Calculated properties

In4Al2P3As3 (P3m1), neutral P-on-Al antisite (site 1 of 2), 48-atom cell by GAM (remark: doubtful) -> net spin moment of the cell 0.213 μB, largest spin moment on one atom 0.024 μB
Eu2SiS4 (P21/m), neutral Eu vacancy (site 1 of 2), 28-atom cell by r²SCAN -> net spin moment of the cell 47 μB, largest spin moment on one atom 6.744 μB
rhombohedral ordered MgSe$_{0.5}$Te$_{0.5}$ (R3m, No. 160), Bi at the Se position, site fraction 1/16 by r²SCAN+rVV10 -> net spin moment of the cell 1 μB, largest spin moment on one atom 0.330 μB
monoclinic nickel(II) metaborate (NiB$_2$O$_4$) (C2/c, No. 15), Br at the O position (site 1 of 2), 3.12% Br-doped by PBEsol (remark: not the ground state; doubtful: the cell isn't fully relaxed) -> net spin moment of the cell 15 μB, largest spin moment on one atom 1.593 μB
nevskite (bismuth monoselenide) (P$\bar{3}$m1, No. 164), Cd at the Bi position (site 2 of 3), site fraction 1/18 by r²SCAN+D4 (remark: doubtful) -> net spin moment of the cell 0.342 μB, largest spin moment on one atom 0.033 μB
orthorhombic lanthanum yttriate (Pnma, No. 62), As at the O position (4-fold site), site fraction 1/24 by PBEsol -> net spin moment of the cell 1 μB, largest spin moment on one atom 0.432 μB
monoclinic Ba$_2$BiTaO$_6$, P at the O position (4-fold site), site fraction 1/18 by r²SCAN+D3(BJ) -> net spin moment of the cell 1 μB, largest spin moment on one atom 0.557 μB
rhombohedral Al$_6$C$_3$N$_2$ (R$\bar{3}$m, No. 166), Pt at the Al position (next to 1 C and 3 N), site fraction 1/24 by SCAN+rVV10 (remark: doubtful: the moment doesn't fit the electron count, so bands are partly filled on this k-mesh) -> net spin moment of the cell 0.875 μB, largest spin moment on one atom 0.406 μB
Rb2LiCoCl6 (P-3m1), neutral Cl vacancy, 30-atom cell by PBEsol -> net spin moment of the cell 1 μB, largest spin moment on one atom 0.901 μB
trigonal dimagnesium silicate (Mg$_2$SiO$_4$) (P$\bar{3}$m1, No. 164), Pt at the Mg position (site 2 of 2), 12.5% Pt-doped by r²SCAN+D3(BJ) -> net spin moment of the cell 2 μB, largest spin moment on one atom 1.296 μB
3R-copper aluminum dioxide, Ir at the Cu position, site fraction 1/16 by HLE16 -> net spin moment of the cell 2.006 μB, largest spin moment on one atom 1.279 μB
triclinic Na$_2$Cu$_3$Ge$_4$O$_{12}$ (P$\bar{1}$, No. 2), Si at the Ge position (5-fold site), site fraction 1/8 by HSE06 (remark: not the ground state) -> net spin moment of the cell 6 μB, largest spin moment on one atom 0.779 μB